According to r2SCAN, an In atom (neighbours O at 2.14, 2.17, 2.18, 2.22, 2.28 and 2.36 Å; nearest metal Zn at 3.12 Å; 5.7 Å from the defect) at an O vacancy (charge +1; the missing O was bonded to 3 In and 1 Ga; nearest metals In at 2.0 Å, In at 2.1 Å, In at 2.4 Å, Ga at 2.4 Å and Ga at 2.9 Å) in amorphous InGaZnO4 (remark: not checked against measurements; a learned potential made the glass; this method's Ga and In couplings were 30 to 70% too small in two measured radicals; the isotropic part lacks core polarization; this form is never the stable one in HSE06) has an isotropic hyperfine parameter a for In-115 of 89.2 MHz, a ¹¹⁵In hyperfine interaction along the principal axis of weakest coupling of 86.1 MHz, an intermediate-magnitude principal value of the ¹¹⁵In hyperfine tensor of 86.4 MHz and a largest-magnitude principal value of the ¹¹⁵In hyperfine tensor of 95.0 MHz. According to harmonic transition-state theory on r²SCAN+rVV10//rev-vdW-DF2, the MoO(CH2CHCH2)* fragmentation step giving MoO* + CH2CHCH2* on an Mo(110) slab (remark: the same calculation in rev-vdW-DF2 missed its lab check on barriers; no saddle, as the path falls straight to the products) has a log10 of the forward rate constant in s⁻¹ at 200 °C of -1.0, a log10 of the forward rate constant in s⁻¹ at 300 °C of 1.3, a log10 of the forward rate constant in s⁻¹ at 400 °C of 3.0 and a log10 of the reverse reaction rate per site in s⁻¹ at unit coverages and 300 °C of 4.6. According to PBE0-D3(BJ), the gas-phase reaction AlH3(NMe3) → AlH2(NMe3) + H (remark: not checked against measurements) has a bond dissociation enthalpy at 298 K of 349.4 kJ/mol and a ΔS of reaction at T = 298 K and p = 1 bar of 126 J/(mol K). According to scalar-relativistic LDA, an isolated pair of neutral V and Cd atoms (lowest electronic state found, relative to the separate atoms) (remark: not checked against measurements) has an interatomic potential energy U(r) at r = 0.6 Å of 1015.5 eV, an interatomic potential energy U(r) at r = 0.7 Å of 570.7 eV, an interatomic potential energy U(r) at r = 0.8 Å of 338.5 eV, an interatomic potential energy U(r) at r = 0.9 Å of 210.9 eV, an interatomic potential energy U(r) at r = 1 Å of 135.9 eV and an interatomic potential energy U(r) at r = 1.1 Å of 89.28 eV. According to rev-vdW-DF2//r²SCAN+rVV10, MeCHO adsorbed on amorphous SiO2 with 4.1 OH per nm² (coverage 0.69 per nm², reacted: its O on 1 Si, 1 of its C on 1 O, inserted into a surface bond, and in the surface 1 Si-O bond opened) (remark: the same calculation in r2SCAN+rVV10 missed its lab check; one small patch, and a learned potential made the glass; the surface is metastable, as it has a lower form; other products may be lower) has an E_ads for reactive adsorption from the gas phase (negative if exothermic) of -1.45 eV. According to r²SCAN-D4//ωB97X-D3(BJ), gaseous TaH (name: tantalum monohydride) (remark: not checked against measurements; a ground state's spin is unsure) has a vertical electron affinity of 0.74 eV and an adiabatic electron affinity (AEA) of 0.77 eV. According to r²SCAN on r²SCAN+rVV10 geometries, a Zr atom (bonded to 3 N and 5 C, and to O of the surface) of intact adsorbed ZrCp(NMe2)3 on Ir(111)-(2×2) with 0.25 ML of O in fcc sites (coverage 0.98 per nm²) has a ground-state Bader charge of Zr of 2.36 e, a QTAIM charge of Zr in the presence of the core hole, including the hole's charge of 2.17 e and a change in adsorbate Bader electron population from the ground state to the core-hole state (overestimates electron transfer) of 0.83. According to optB88-vdW//r²SCAN+rVV10, the reaction [C4H9S]* + MoO2Cl2 → Cl* + [C4H9S]MoO2Cl* at a full inhibitor layer of butanethiol (bound by BuSH → C4H9S* + ½ H2; 6.1 per nm²), less one molecule per cell, on bare Co(0001) (1.47 nm² cell) (remark: not checked against measurements) has a ΔE, separated reactants → adsorbed products of -1.43 eV and a reaction energy between isolated reactants and isolated products of 1.07 eV. According to r²SCAN on r²SCAN+rVV10 geometries, Al substituting for Zr paired with an O vacancy at the 180° domain wall on (100) in polar orthorhombic (Pca2₁) ZrO2 (with the tetragonal pattern reversed and the polar layers in register, charge +1, defect at (0, 0, 0) and (0.25, -0.25, 0.25) of the non-polar parent's cell, 3-fold O site, one defect per 51 Å² of wall) (remark: not checked against measurements; the defect changes its form as the wall passes; a layer can be half reversed, so the wall's places are only nominal; uncorrected for its images' field, which can attract the wall) has an Eb to the domain wall (positive if attractive) of 1.044 eV. According to ωB97M-V//ωB97X-D3(BJ), the gas-phase dissociation SnCl(NMe2)2⁺ → Sn(NMe2)2 + Cl⁺ (remark: not checked against measurements; a ground state's spin is unsure) has an E_diss at 0 K of 8.29 eV. According to ωB97M-V without VV10//ωB97X-D3(BJ), gaseous Si(SiH3)Cl3 (name: trichloro(silyl)silane) (remark: not checked against measurements) has an average static electronic dipole polarizability of 14.3 Å^3. At the HSE06 (relaxed in HSE06) level, interstitial N2 in amorphous In-Ga-O (In:Ga = 1:2) (at a site beside a void where it rests at charge 0 as an N2 molecule, with N bonded to In at 2.56 Å, and N bonded to no metal, Fermi level at the conduction band minimum, against N2 gas) (remark: a learned potential made the glass; not checked against measurements; without dispersion; one site in one model) shows a defect formation energy E^f[X^q] for q = 0 of 1.28 eV.